## SrF2(111), top Sr atom (originally bonded to 7 F) carrying 1 dmae (the surface has 1 F fewer; dmae = 2-dimethylaminoethoxide), 1.29 nm² surface cell
r2SCAN+rVV10 results
Bader charge of the Sr atom: 1.71 e
total Bader charge of the ligands: -0.81 e
outward displacement of the Sr atom: 0.00 Å
length of the Sr atom's shortest bond to the surface: 2.47 Å
number of the Sr atom's remaining bonds to the surface: 6

## MgZnSe2 (P-4m2), Sr_{Mg}, alloy with an ordered atomic arrangement
r2SCAN+rVV10 results
Bader charge of the Sr atom (defect charge 0): 1.48 e

## GaAl3P4 (P-43m), Sr on Ga's site, an ordered alloy
DFT-r2SCAN results
Bader charge of the Sr atom (defect charge +1): 1.44 e
Bader charge of the Sr atom (defect charge 0): 1.41 e
Bader charge of the Sr atom (defect charge -1): 1.41 e